DFT results

- α-cristobalite SiO2(101) surface with 4.9 single silanol groups per nm², band of the bend of OH bonded to Hf and Sn (mixed with the Sn-O stretch of OH bonded to Hf and Sn; the lower in wavenumber of 2 such; one mode per cell) at the reacting site after the step Sn-O-H* + HfCl4 → Sn-O-HfCl3* + HCl (earlier: SnCl4 binds at O-H and loses Cl as HCl, then H2O replaces the grafted group's Cl with OH, releasing HCl (three times)), in-plane cell area of 1.6 nm²: r²SCAN+rVV10 (remark: not checked against measurements; the product may have lower forms; less sure, as it couples to atoms that were held) absolute IR intensity A per cell (E-field perpendicular to the surface) 60 km/mol